Compound & Space group & Theory & Remark & net magnetization [Bohr magnetons per atom] \\
\hline
Sc$_{2}$NBr$_{2}$ & R$\bar{3}$m, rhombohedral & rev-vdW-DF2 & - & 0.00 \\
AcCo$_{2}$As$_{2}$ & I4/mmm, tetragonal & r²SCAN & the magnetic order is undecided & 0.40 \\
Li$_{8}$HgCd$_{3}$Cl$_{16}$ & Pm, monoclinic & r²SCAN+rVV10 & - & 0.00 \\
Sr2YPaO6 & P21/c & r²SCAN & - & 0.00 \\